Computed values

| crystal | system | functional | remark | result |
|---|---|---|---|---|
| Al$_{2}$O$_{3}$-covered GaN(0001) | model's 14 Ga atoms bonded to three N and one O in the GaN in a stack | PBEsol on HSE06 geometries | atoms' shifts narrowly missed their lab check; one small model of the interface; the glass has partly ordered | mean initial-state Ga 2p BE shift vs. the mean line inside the GaN -0.08 eV; lowest value of the initial-state Ga 2p core-level shift (CLS) with the mean line inside the GaN set to zero -0.29 eV; maximum initial-state Ga 2p binding energy shift relative to the average line inside the GaN 0.15 eV |
| amorphous HfO2 on amorphous InGa3Zn2O8 | model's 14 Ga atoms bonded to four O in the amorphous InGa3Zn2O8 in a stack | PBEsol on HSE06 geometries | atoms' shifts narrowly missed their lab check; one small model of the interface | average initial-state gallium 2p core-level binding energy shift with respect to the mean line position within the amorphous InGa$_{3}$Zn$_{2}$O$_{8}$ -0.14 eV; min. initial-state Ga 2p CLS (vs. a-InGa$_{3}$Zn$_{2}$O$_{8}$ interior average) -0.63 eV; highest initial-state Ga 2p CLS from the average line in the interior of the amorphous InGa$_{3}$Zn$_{2}$O$_{8}$ 0.36 eV |
| HfO$_{2}$-covered GaAs(110) | model's 10 Ga atoms bonded to three As and one O in the GaAs in a stack | PBEsol on HSE06 geometries | atoms' shifts narrowly missed their lab check; one small model of the interface | mean initial-state Ga 2p BE shift vs. the mean line inside the GaAs -0.08 eV; lowest value of the initial-state Ga 2p core-level shift (CLS) with the mean line inside the GaAs set to zero -0.46 eV; maximum initial-state Ga 2p binding energy shift relative to the average line inside the GaAs 0.16 eV |